DFT results

We ran GGA-PBEsol on Ga3BP3As (Amm2) and found that its reciprocal of the direction-averaged inverse hole effective mass is 0.202 m_e, its arithmetic mean of the Voigt and Reuss shear moduli is 60.82 GPa, its aggregate Young's modulus Y (VRH) is 149.7 GPa, its Poisson's ratio (Voigt–Reuss–Hill average) is 0.231 and its empirical Vickers hardness estimate is 9.184 GPa.

When hexagonal rhodium monoboride (P6_3/mmc, no. 194) is calculated with DFT-LDA, the mean density of states in a window of roughly ±0.2 eV centred on E_F is 0.131 states/eV per atom.